Simulation summary

Ga16 Ir7 Zr6 (Fm3̄m, No. 225) by r²SCAN -> optical reflectivity R at 450 nm 55 %, optical reflectivity R at 550 nm 54 %, optical reflectivity R at 633 nm 50 %, optical reflectivity R at 650 nm 49 %
Bi1 Ti6 Zn1 (P6̄m2, No. 187) by r²SCAN -> optical reflectivity R at 450 nm 47 %, optical reflectivity R at 550 nm 54 %, optical reflectivity R at 633 nm 56 %, optical reflectivity R at 650 nm 56 %
Ba1 Cu1 In1 Pd1 (R3m, No. 160) by r²SCAN -> optical reflectivity R at 450 nm 45 %, optical reflectivity R at 550 nm 47 %, optical reflectivity R at 633 nm 54 %, optical reflectivity R at 650 nm 55 %
NiCu2Zn2 (Cmmm) by r²SCAN -> optical reflectivity R at 450 nm 48 %, optical reflectivity R at 550 nm 62 %, optical reflectivity R at 633 nm 68 %, optical reflectivity R at 650 nm 70 %